Within PBE, Be3HgCdSe5 (#44) is found to have a longest distance from Hg to its first shell of neighbours of 2.670 Å.